Simulation summary

When the cyclic adsorbate cyclo[CH(O)CHCHCHCH] on a Mo(110) slab is calculated with rev-vdW-DF2, the q_ads (Bader) is -1.53 e, the work function change upon adsorption at one adsorbate per 1.12 nm² is -0.59 eV and the largest harmonic frequency of the adsorbed species is 3059 cm-1.
When the CH₃NC(CH₃)N adsorbate on a Sc/Si-terminated ScSi(010) slab (bulk axes c < a < b) is calculated with rev-vdW-DF2 (remark: the program warned about an electronic state), the q_ads (Bader) is -1.25 e, the work function change upon adsorption at one adsorbate per 1.16 nm² is 0.17 eV and the largest harmonic frequency of the adsorbed species is 3052 cm-1.
When HfI₄ at the β-Si₃N₄(0001) surface with F and NH densities of 6.0 and 6.0 per nm² (molecular adsorption, coverage 0.67 nm⁻²) is calculated with r2SCAN+rVV10, the adsorbate net charge from Bader analysis is 0.08 e and the shift in the local vacuum level above the surface upon adsorption is 0.05 eV.
We ran r2SCAN+rVV10 on EtI adsorbed on amorphous Si2N2O with 1.7 NH2, 3.4 OH and 3.4 NH per nm² (molecular adsorption, coverage 0.85 nm⁻²) (remark: one small patch, and a learned potential made the glass; the surface is metastable, as it has a lower form) and found that its adsorbate net charge from Bader analysis is 0.03 e and its shift in the local vacuum level above the surface upon adsorption is -0.33 eV.
We ran r2SCAN+rVV10 on BuSH adsorbed on amorphous SiO2 with 4.1 OH per nm² (molecular adsorption, coverage 0.69 nm⁻²) (remark: one small patch, and a learned potential made the glass; the surface is metastable, as it has a lower form) and found that its adsorbate net charge from Bader analysis is 0.09 e and its shift in the local vacuum level above the surface upon adsorption is -0.16 eV.
We ran rev-vdW-DF2 on the CH₃CH₂C(O)CHCCHCH/Ir(211) adsorption system and found that its q_ads (Bader) is -0.62 e, its work function change upon adsorption at one adsorbate per 1.09 nm² is -0.87 eV and its largest harmonic frequency of the adsorbed species is 3028 cm-1.
When cyclo-CCCH₂CH₂CHCHCHCH₂/IrAl(110) (Al/Ir termination) is calculated with rev-vdW-DF2, the q_ads (Bader) is -0.97 e, the work function change upon adsorption at one adsorbate per 1.02 nm² is -1.00 eV and the largest harmonic frequency of the adsorbed species is 3024 cm-1.
We ran r2SCAN+rVV10 on H2S adsorbed on fluorinated MgO(111), with 13.1 bridging F per nm² (coverage 1.09 per nm², intact) and found that its adsorbate net charge from Bader analysis is 0.01 e and its shift in the local vacuum level above the surface upon adsorption is -0.08 eV.
We ran rev-vdW-DF2 on RuO(tmm) adsorbed on Ru(10-15) (tmm: trimethylenemethane) and found that its q_ads (Bader) is -0.97 e, its work function change upon adsorption at one adsorbate per 1.35 nm² is -0.27 eV and its largest harmonic frequency of the adsorbed species is 3048 cm-1.
When SiCl2OC(CH3)(CHC(CH3)(O)) adsorbed on Si-terminated MnP-type RhSi(011) (axes b < a < c) is calculated with rev-vdW-DF2 (remark: some starts fell apart, so it may be short-lived), the q_ads (Bader) is -1.38 e, the work function change upon adsorption at one adsorbate per 1.58 nm² is 0.02 eV and the largest harmonic frequency of the adsorbed species is 3062 cm-1.
When PH₃ on clean Co(0001) (molecular adsorption, coverage 1.19 nm⁻²) is calculated with r2SCAN+rVV10 (remark: at best metastable, as a reacted form is lower in r2SCAN+rVV10), the adsorbate net charge from Bader analysis is -0.12 e, the ΔWF on adsorption is -0.69 eV and the absolute Hirshfeld spin moment of the adsorbate is 0.10 Bohr magnetons.
When benzaldehyde adsorbed on bare θ-TaN(0001), ending in Ta (molecular adsorption, coverage 1.12 nm⁻²) is calculated with r2SCAN+rVV10 (remark: the surface is metastable, as it has a lower form), the adsorbate net charge from Bader analysis is -2.74 e and the ΔWF on adsorption is -0.88 eV.
We ran r2SCAN+rVV10 on atomic H adsorbed on GaN(0001), with three F for every four top Ga atoms (coverage of 0.95 nm⁻²) (remark: distant slab atoms move, so it may depend on the cell's size; the slab has an unscreened polarization field; a bond of the surface opens) and found that its adsorbate net charge from Bader analysis is 0.40 e, its shift in the local vacuum level above the surface upon adsorption is -0.78 eV and its absolute Hirshfeld spin moment of the adsorbate is 0.02 Bohr magnetons.
When W(cyclo[CCHCHCHCHCH]) adsorbed on Si-terminated tetragonal WSi2(112) is calculated with rev-vdW-DF2, the q_ads (Bader) is -0.43 e, the work function change upon adsorption at one adsorbate per 1.24 nm² is -0.68 eV and the largest harmonic frequency of the adsorbed species is 3113 cm-1.
When HfI₄ on clean Cu(111) (molecular adsorption, coverage 1.14 nm⁻²) is calculated with r2SCAN+rVV10, the adsorbate net charge from Bader analysis is -0.05 e and the ΔWF on adsorption is -0.54 eV.
We ran r2SCAN+rVV10 on HNEt2 adsorbed on Si(100)-(2×1), with one H on each dimer atom (molecular adsorption, coverage 0.85 nm⁻²) and found that its adsorbate net charge from Bader analysis is 0.00 e and its shift in the local vacuum level above the surface upon adsorption is 0.12 eV.
When the cyclic adsorbate cyclo[CH(O)CH₂CHCHCHCH] on a Rh(111) slab is calculated with rev-vdW-DF2, the q_ads (Bader) is -0.52 e, the work function change upon adsorption at one adsorbate per 1.01 nm² is -1.08 eV and the largest harmonic frequency of the adsorbed species is 3035 cm-1.
We ran r2SCAN+rVV10 on PhSH adsorbed on W(110), with half a layer of O in threefold hollows (2×1) (coverage 0.88 per nm², intact) and found that its adsorbate net charge from Bader analysis is 0.15 e and its ΔWF on adsorption is -0.90 eV.
When CH₃CH(O)CH₂NC adsorbed on Ni-terminated δ-Ni₂Si(100) (axes b < a < c) is calculated with rev-vdW-DF2, the q_ads (Bader) is -1.08 e, the work function change upon adsorption at one adsorbate per 1.05 nm² is -0.82 eV and the largest harmonic frequency of the adsorbed species is 3021 cm-1.
When CH₃CHCH on Co/Si-terminated CoSi(100) is calculated with rev-vdW-DF2, the q_ads (Bader) is -0.80 e, the work function change upon adsorption at one adsorbate per 1.17 nm² is -0.25 eV and the largest harmonic frequency of the adsorbed species is 3016 cm-1.
When N₂H₄/monolayer WSe₂, freestanding (molecular adsorption, coverage 0.66 nm⁻²) is calculated with r2SCAN+rVV10, the adsorbate net charge from Bader analysis is 0.01 e and the shift in the local vacuum level above the surface upon adsorption is -0.19 eV.
When ZrCl4 adsorbed on hydroxylated monoclinic HfO2(001), with 7.6 bridging OH per nm² (coverage 0.95 per nm², intact) is calculated with r2SCAN+rVV10, the adsorbate net charge from Bader analysis is -0.11 e and the shift in the local vacuum level above the surface upon adsorption is 1.23 eV.
When adsorbed Si₂Cl₆ on clean anatase-TiO₂(101) (molecular adsorption, coverage 0.86 nm⁻²) is calculated with r2SCAN+rVV10 (remark: at best metastable, as a reacted form is lower in r2SCAN+rVV10), the adsorbate net charge from Bader analysis is 0.04 e and the shift in the local vacuum level above the surface upon adsorption is -0.29 eV.
When Ni(CO)4 adsorbed on Al/Ni-terminated NiAl(110) precovered with 5.3 CH3 per nm² (0.94 nm² cell) is calculated with rev-vdW-DF2 (remark: the layer rearranges into a lower form than its reference), the q_ads (Bader) is -0.05 e, the adsorption-induced work function shift Δφ is -0.07 eV and the largest harmonic frequency of the adsorbed species is 2097 cm-1.
We ran r2SCAN+rVV10 on V(NMe2)4 adsorbed on hydroxylated α-Al2O3(0001), with 15.3 bridging OH per nm² (molecular adsorption, coverage 0.73 nm⁻²) and found that its adsorbate net charge from Bader analysis is 0.01 e, its shift in the local vacuum level above the surface upon adsorption is -0.08 eV and its absolute Hirshfeld spin moment of the adsorbate is 1.02 Bohr magnetons.
We ran rev-vdW-DF2 on atomic N on the mixed Co/Si-terminated CoSi₂(110) surface and found that its q_ads (Bader) is -1.93 e, its work function change upon adsorption at one adsorbate per 1.21 nm² is 0.02 eV and its largest harmonic frequency of the adsorbed species is 994 cm-1.
We ran rev-vdW-DF2 on CH₃CHC on Al/Co-terminated CoAl(110) and found that its q_ads (Bader) is -0.83 e, its work function change upon adsorption at one adsorbate per 0.91 nm² is -0.51 eV and its largest harmonic frequency of the adsorbed species is 3004 cm-1.
When atomic H adsorbed on bare NiSi(010), in the setting Pnma, whose b is the shortest axis (coverage of 0.89 nm⁻²) is calculated with r2SCAN+rVV10 (remark: the thin slab distorts; the surface is metastable, as it has a lower form), the adsorbate net charge from Bader analysis is -0.68 e, the ΔWF on adsorption is 0.00 eV and the absolute Hirshfeld spin moment of the adsorbate is 0.00 Bohr magnetons.
We ran r2SCAN+rVV10 on H₂O on unpassivated Ge(111) (2×2) with adatoms and rest atoms (molecular adsorption, coverage 0.60 nm⁻²) and found that its adsorbate net charge from Bader analysis is -0.02 e and its shift in the local vacuum level above the surface upon adsorption is -0.08 eV.
When N₂O on clean Ti(0001) (molecular adsorption, coverage 0.84 nm⁻²) is calculated with r2SCAN+rVV10 (remark: the slab's magnetism is unchecked; the slab's magnetism is probably much exaggerated; at best metastable, as a reacted form is lower in r2SCAN+rVV10; some Bader basins are ill defined), the adsorbate net charge from Bader analysis is -2.13 e.
When NF₃ on unpassivated amorphous InGaZnO₄ (molecular adsorption, coverage 0.86 nm⁻²) is calculated with r2SCAN+rVV10 (remark: one small patch, and a learned potential made the glass; at best metastable, as a reacted form is lower in r2SCAN+rVV10), the adsorbate net charge from Bader analysis is 0.02 e and the shift in the local vacuum level above the surface upon adsorption is -0.32 eV.
When RuO4 adsorbed on Si0.5Ge0.5(100)-(2×1), with one Cl on each dimer atom (coverage 0.82 per nm², intact) is calculated with r2SCAN+rVV10 (remark: one random arrangement of the alloy; at best metastable, as a reacted form is lower in r2SCAN+rVV10; a bond of the surface opens), the adsorbate net charge from Bader analysis is -1.65 e and the shift in the local vacuum level above the surface upon adsorption is 0.03 eV.